Computed values

With r2SCAN meta-GGA, we obtain for the (100) surface of ScFeSi (P4/nmm, no. 129) (5.8 Å thin film) a specific surface energy of 2.19 J/m2.

Calculations on the (001) surface of Pt5Ni7 (C2/m, no. 12) (11.0 Å thin film) with DFT (PBEsol) yield a specific surface energy of 2.52 J/m2.

Calculations on the (001) surface of LaIn3Bi2 (C2/c, no. 15) (13.8 Å thin film) with WC (remark: doubtful: it includes the strain energy of another functional's geometry) yield a specific surface energy of 0.48 J/m2.

With EAM (force field), we obtain for the (101) surface of Ta5W4Pt (P4/mmm, no. 123) (12.7 Å thin film) a specific surface energy of 2.57 J/m2.

With DFT (PBEsol), we obtain for the (110) surface of V2MoSi (Ama2) (3.8 Å film) a specific surface energy of 2.90 J/m2.

With DFT (PBEsol), we obtain for the (010) surface of TiCoAl4 (Amm2, no. 38) (9.8 Å thin film) a specific surface energy of 1.73 J/m2.

Calculations on the (100) surface of Pt2ZnGa2 (P4/mbm) (6.9 Å film) with HSE06 hybrid DFT (remark: doubtful: it includes the strain energy of another functional's geometry) yield a specific surface energy of 1.55 J/m2.

Calculations on the (11-20) surface of BaCa2Mg2In2 (R-3m, no. 166) (5.1 Å thin film) with r2SCAN meta-GGA yield a specific surface energy of 0.61 J/m2.

With BEEF-vdW, we obtain for the (100) surface of Sr2TiO3F2 (P4/nmm, no. 129) (9.4 Å thin film) (remark: doubtful: it includes the strain energy of another functional's geometry) a specific surface energy of 0.65 J/m2.

Calculations on the (100) surface of Hf3Si (I4/mmm, no. 139) (4.1 Å thin film) with SCAN+rVV10 (remark: doubtful: it includes the strain energy of another functional's geometry) yield a specific surface energy of 1.87 J/m2.

Calculations on the (110) surface of CaLaInGa (F-43m, no. 216) (10.7 Å thin film) with MACE-MPA-0 (machine-learned potential) yield a specific surface energy of 0.64 J/m2.

Calculations on the (100) surface of Au4GaSnSb2 (I4/mmm, no. 139) (5.6 Å thin film) with DFT (PBEsol) yield a specific surface energy of 0.51 J/m2.